Computed values

ZnPt₉Zr₂ (P4/mmm, No. 123) by r2SCAN meta-GGA → plasma energy ħω_p 3.47 eV, Fermi velocity vF (rms) 3.70 ×10⁵ m/s, interconnect figure of merit ρλ 17.6 ×10⁻¹⁶ Ω m², smallest principal plasma frequency 3.26 eV, highest plasma frequency ωp in any direction 3.56 eV, ρλ product along the best axis 16.3 ×10⁻¹⁶ Ω m²
NaBNH₅ (NaAB) (Pbca, No. 61) by HSE06 hybrid DFT → theoretical minimum direct band gap 5.76 eV, theoretical band gap with SOC 5.55 eV